DFT-r2SCAN predicts that Ga9Ir2La (P6/mmm) has a volume of 18.4 Å³/atom.

r2SCAN+U gives CuCa2SrF8 (P-1) a volume of 13.8 Å³/atom.

DFT-r2SCAN gives V5TaC4 (C2/m) a volume of 10.8 Å³/atom.

DFT-r2SCAN gives Al4Y3Ge2 (P-62m) a volume of 20.3 Å³/atom.

r2SCAN+rVV10 gives Os2Tl5Br12 (P-1) a volume of 34.0 Å³/atom.

r2SCAN+rVV10 gives YCeLi2Te4 (P2/m) a volume of 29.6 Å³/atom.

DFT-r2SCAN gives Co5TiSc4 (P4/mmm) a volume of 15.0 Å³/atom.

DFT-r2SCAN gives Cu6MgY12 (Im-3) a volume of 25.7 Å³/atom.